low-density amorphous InGaZnO4 (5.24 g/cm³), Ga atom (bonded to 4 O; 3.77 Å from the defect) at an O vacancy holding two H (charge 0; as two H on metals; the missing O was bonded to 2 Ga and 1 Zn; nearest metals Ga at 1.7 Å, Ga at 1.9 Å, Zn at 3.4 Å, In at 3.9 Å and Ga at 4.1 Å)
functional: HSE06 on r²SCAN geometries
remark: such values missed their lab check; a learned potential made the glass
quadrupole coupling C_Q of ⁷¹Ga: 15.6 MHz